When Mn3PdN antiperovskite is calculated with DFT-r2SCAN, the shear modulus is 77 GPa and the Young's modulus is 193 GPa.